Simulation summary

- H–Si(NH)–O–Si–F dimers at +0.5% strain: VASP (PBE, initial state) N 1s CLS -0.45 eV, ΔEB(Si 2p) of the right atom 1.08 eV
- NC–Si–O–Si–H surface dimer under +0.5% strain: r2SCAN ΔSCF with a full core hole N 1s CLS -1.00 eV, Si 2p XPS shift of the left-hand atom 1.47 eV
- F–Si(NH)–NH–Si–CN dimers: VASP (PBE, half hole) N 1s CLS -0.77 eV, Si 2p XPS shift of the left-hand atom 1.57 eV, ΔEB(Si 2p) of the right atom 1.25 eV
- H–Si(O)–NH–Si(O)–F dimers at −1% strain: Quantum ESPRESSO (PBE, equivalent core) N 1s CLS -0.10 eV
- +1% strained surface of NC–Si(O)–NH–Si–Cl dimers: r2SCAN ΔSCF with a full core hole N 1s CLS -0.88 eV, Si 2p XPS shift of the left-hand atom 1.74 eV, ΔEB(Si 2p) of the right atom 1.41 eV
- Si–Si(NH) dimer bearing H3CO– (left) and –OCH3 (right) groups and subjected to +1.5% strain: Quantum ESPRESSO (PBE, equivalent core) N 1s CLS -1.21 eV, ΔEB(Si 2p) of the right atom 0.97 eV
- H–Si(NH)–O–Si–CN dimer under +0.5% strain: r2SCAN ΔSCF with a full core hole N 1s CLS -0.81 eV, Si 2p XPS shift of the left-hand atom 1.20 eV
- H–Si–O–Si(NH)–OCH3 dimers at −1% strain: VASP (PBE, half hole) N 1s CLS -1.22 eV, ΔEB(Si 2p) of the right atom 1.81 eV
- surface of NC–Si–O–Si–OH dimers strained by −1%: VASP (PBE, half hole) N 1s CLS -0.76 eV, Si 2p XPS shift of the left-hand atom 1.56 eV, ΔEB(Si 2p) of the right atom 1.47 eV
- H2N–Si(O)–CH2–Si–OH dimers at +0.5% strain: VASP (PBE, half hole) N 1s CLS 0.05 eV, ΔEB(Si 2p) of the right atom 0.98 eV